Computed values

monoclinic TiTa₂W₃ in P2/m, monoclinic by EAM (force field) (remark: without LO-TO splitting) → highest-frequency Γ mode without LO–TO splitting 275 cm^-1
cubic Fe (iron) in Fm3̄m, cubic, (001) slab, d_slab = 15.3 Å by GGA-PBE (remark: doubtful: it includes the strain energy of another functional's geometry) → surface formation energy 3.40 J m-2; vs observed: Fe (Im-3m): mean surface energy 1.95 J/m²
rhombohedral CaSn₃Ta₄O₁₄ in R3̄m, rhombohedral by SevenNet-0 (machine-learned potential) (remark: doubtful: the cell and its end members may not have kept one structure) → ΔE_mix vs. Fd3̄m Ca₂Ta₂O₇ and Fd3̄m Sn₂Ta₂O₇ -2.427 meV atom⁻¹
rhombohedral ZnCdSn₂O₆ in R3, rhombohedral by GGA-PBEsol → average electron effective mass 0.17 m0